Simulation summary

Task: estimate the optB88-vdW//rev-vdW-DF2 result for the reaction CCHCHCO* → CHCHC* + CO* on Rh(111) (remark: not checked against measurements).
Answer: reaction energy (each species adsorbed separately) -0.42 eV

Q: What does RPBE//r2SCAN+rVV10 give for the reaction Hf(NMe2)4 → HfC6H18N3* + C2H6N* (Hf(NMe2)4 = tetrakis(dimethylamido)hafnium) on molybdenum (110) surface with an ordered (2×1) oxygen adlayer in three-fold hollows at half-monolayer coverage (1.12 nm² supercell) (remark: not checked against measurements)?
A: The reaction energy (from the separated reactants to the adsorbed products, with the surface annealed) is 0.55 eV.

Task: estimate the r2SCAN+rVV10//rev-vdW-DF2 result for the reaction EtCpH* → (EtCp)* + H* on Al-terminated RuAl(100) (EtCpH: 1-ethylcyclopentadiene) (remark: not checked against measurements).
Answer: reaction energy (each species adsorbed separately) -0.01 eV

Q: What does r2SCAN+rVV10//rev-vdW-DF2 give for the reaction AlHBr2* → AlHBr* + Br* on Al/Sc-terminated Al3Sc(111) (remark: this method puts whole depositions too far uphill)?
A: The reaction energy (each species adsorbed separately) is -0.31 eV.

Q: What does RPBE//rev-vdW-DF2 give for the transformation of surface-bound Ti(NH3)Br into surface-bound Ti(HBr)(NH2) on the nitrogen/titanium-terminated (100) face of TiN (remark: this method puts whole depositions too far uphill)?
A: The reaction energy (each species adsorbed separately) is 1.55 eV.

Q: What does r2SCAN+rVV10//rev-vdW-DF2 give for Cp–SiCl bond scission in adsorbed cyclo[CH(SiCl)CHCHCHCH] on Ni-terminated δ-Ni2Si(100) (both fragments adsorbed, axes b < a < c) (remark: not checked against measurements)?
A: The reaction energy (each species adsorbed separately) is 0.38 eV.

Task: estimate the optB88-vdW//r2SCAN+rVV10 result for the reaction Hf(MeCp)2Me2 → Hf(MeCp)2Me* + Me* (Hf(MeCp)2Me2 = dimethylbis(methylcyclopentadienyl)hafnium) on amorphous Ta2O5 with 4.7 OH/nm² (1.27 nm² supercell) (remark: not checked against measurements; one patch of a glass that a learned potential made; the slab has a lower form).
Answer: reaction energy (from the separated reactants to the adsorbed products) -1.92 eV

Task: estimate the optB88-vdW//rev-vdW-DF2 result for *CH3C(CH2)NC(CH3)N → *CH3C(CH)NC(CH3)N + *H on the Al/Ni-terminated NiAl(110) facet (remark: not checked against measurements).
Answer: reaction energy (each species adsorbed separately) 0.13 eV

Q: What does rev-vdW-DF2//r2SCAN+rVV10 give for the reaction Cl* + H* → HCl(g) (recombinative desorption) at neighbouring atoms of two dimers in one row (Si-Cl and Si-H) on Si(001)-(2×1), otherwise clean, 1 subsurface Ge atom under the site (2.36 nm² surface cell) (remark: not checked against measurements)?
A: The reaction energy (to the separated products) is 2.35 eV.

Q: What does r2SCAN+rVV10 give for the reaction MoCl5 → MoCl4* + Cl* at a full inhibitor layer of butanethiol (bound by BuSH + OH* → C4H9S* + H2O; 2.7 per nm²), less one molecule per cell, on amorphous TiO2 with 4.1 OH/nm² (1.46 nm² supercell) (remark: not checked against measurements; one patch of a glass that a learned potential made)?
A: The reaction energy (from the separated reactants to the adsorbed products) is -1.54 eV.

Q: What does rev-vdW-DF2//r2SCAN+rVV10 give for the reaction H* + H* → H2(g) (recombinative desorption) at the two atoms of one dimer (Si-H and Si-H) on H-passivated Si(001)-(2×1) with +1.5% biaxial in-plane strain (2.44 nm² surface cell) (remark: not checked against measurements)?
A: The reaction energy (to the separated products) is 1.96 eV, the reaction energy (to the adsorbed products, before desorption) is 1.91 eV and the desorption energy of the gaseous product is 0.05 eV.

Task: estimate the r2SCAN+rVV10//rev-vdW-DF2 result for the reaction SiClI* → SiCl* + I* on Si-terminated NbSi2(10-12) (remark: not checked against measurements).
Answer: reaction energy (each species adsorbed separately) -1.10 eV

Task: estimate the r2SCAN+rVV10 result for the reaction O-H* + Mo(MeCp)(CO)2(NO) → O-Mo(CO)2(NO)* + MeCpH (Mo(MeCp)(CO)2(NO) = dicarbonyl(methylcyclopentadienyl)(nitrosyl)molybdenum) on amorphous SiO2 with 4.1 OH/nm² (1.45 nm² supercell) (remark: not checked against measurements; one patch of a glass that a learned potential made; the slab has a lower form).
Answer: reaction energy (from the separated reactants to the adsorbed products) -0.44 eV, reaction energy (from the separated reactants to the separated products) 0.56 eV and desorption energy of the gaseous product 1.00 eV

Q: What does RPBE//rev-vdW-DF2 give for *NH3 + *O → *NH2 + *OH on Ru(10-11) (remark: not checked against measurements)?
A: The reaction energy (each species adsorbed separately) is 0.33 eV.

Task: estimate the rev-vdW-DF2 result for the reaction SiCl2OC(CH3)(CHC(CH3)(O))* → SiClOC(CH3)(CHC(CH3)(O))* + Cl* on Ni/Si-terminated NiSi(010) (axes b < a < c) (remark: not checked against measurements).
Answer: reaction energy (each species adsorbed separately) -0.79 eV

Task: estimate the optB88-vdW//rev-vdW-DF2 result for the reaction Si(CH3)(OC(CH3)(CHC(CH3)(O)))* → acac* + SiCH3* on Co(0001) (acac: acetylacetonate) (remark: not checked against measurements).
Answer: reaction energy (each species adsorbed separately) 0.18 eV

Task: estimate the optB88-vdW//rev-vdW-DF2 result for HCHO* dissociation to HCO* + H* on the (110) face of the γ phase of TiAl, Al-terminated (remark: not checked against measurements).
Answer: reaction energy (each species adsorbed separately) 0.04 eV

Q: What does rev-vdW-DF2 give for SiF2I_ads → SiF2_ads + I_ads on silicon-terminated tetragonal MoSi2(112) (remark: not checked against measurements)?
A: The reaction energy (each species adsorbed separately) is -0.29 eV.

Q: What does optB88-vdW//rev-vdW-DF2 give for the reaction Ta(N(CH3)2)2(NH3)* → Ta(N(CH3)2)(NH3)* + N(CH3)2* on N-terminated ε-TaN(10-11) (remark: this method puts whole depositions too far uphill)?
A: The reaction energy (each species adsorbed separately) is -0.04 eV.

Task: estimate the ωB97M-V//r2SCAN+rVV10 result for the reaction O-Hf(NMe2)3* → O-HfH(NMe2)2* + MeN=CH2 (β-hydride elimination; following O-H* + Hf(NMe2)4 → O-Hf(NMe2)3* + HNMe2; the grafted Hf is bonded to two O of the surface) on hydroxylated m-HfO2(-111) (2.3 terminal OH nm⁻², 2.3 bridging OH nm⁻²) (1.31 nm² surface cell) (remark: not checked against measurements).
Answer: reaction energy (to the separated products) 2.39 eV, reaction energy (to the separated products, at the best site found) 2.41 eV, reaction energy (to the adsorbed products, before desorption) 1.57 eV and desorption energy of the gaseous product 0.82 eV

Q: What does ωB97M-V//r2SCAN+rVV10 give for the etch step HF(g) → F (on 1 Ti) + H (on 1 O) (HF splitting its H-F bond, starting over Ti and O) on tetragonal SrTiO3(001) exposing a bare TiO2 surface plane (1.21 nm² surface cell) (remark: not checked against measurements)?
A: The reaction energy (from the separated reactants to the product) is -2.07 eV.

Task: estimate the rev-vdW-DF2 result for the loss of one H atom from adsorbed CCHCHC to the W(110) surface, leaving CCHCC* and H* (remark: not checked against measurements).
Answer: reaction energy (each species adsorbed separately) -0.03 eV

Q: What does RPBE//rev-vdW-DF2 give for the elementary step CH2CC* + * → CHCC* + H* on θ-CuAl2(001) with Al termination (remark: not checked against measurements; the surface itself rearranges)?
A: The reaction energy (each species adsorbed separately) is 0.56 eV.

Task: estimate the optB88-vdW//rev-vdW-DF2 result for the ligand-dissociation step Ir(CH3NC(CH3)NCH2)* ⟶ Ir* + CH3NC(CH3)NCH2* at the Ir(111) surface (remark: this method puts whole depositions too far uphill).
Answer: reaction energy (each species adsorbed separately) 0.15 eV